Calculated properties

formula & space group & functional & result \\
\hline
ScNiIn$_2$ & Cmcm & DFT-r2SCAN & optical absorption per unit volume of a small spherical particle in water between 400 and 700 nm 15 μm²/μm³; optical absorption per unit volume of a small spherical particle in water between 700 and 1350 nm 5.1 μm²/μm³ \\
LaFe2Al2B & P4/mmm & DFT-r2SCAN & 450 nm reflectance 44 %; 550 nm reflectance 46 %; 633 nm reflectance 45 %; 650 nm reflectance 45 % \\
HgAlTeI & P3m1 & r2SCAN+rVV10 & conduction-band effective mass 0.32 m_0 \\
NaMn$_5$Br$_{12}$ & C2/m & DFT-HSE06 & largest magnitude of the magnetisation integrated over one Mn-centred atomic sphere 4.56 Bohr magnetons \\